First-principles data

Sr₃Se₂S in No. 71, n-type carriers by HSE06+SOC -> Seebeck coefficient at 600 K (doping 1e+18 per cm³) -578 μV/K, Seebeck coefficient at 600 K (doping 1e+19 per cm³) -381 μV/K, Seebeck coefficient at 600 K (doping 1e+20 per cm³) -192 μV/K, Seebeck coefficient at 600 K (doping 1e+21 per cm³) -58 μV/K
Ca2Nb2O7 in C2/m, holes by HSE06+SOC -> Seebeck coefficient at 600 K (doping 1e+18 per cm³) 834 μV/K, Seebeck coefficient at 600 K (doping 1e+19 per cm³) 636 μV/K, Seebeck coefficient at 600 K (doping 1e+20 per cm³) 438 μV/K, Seebeck coefficient at 600 K (doping 1e+21 per cm³) 245 μV/K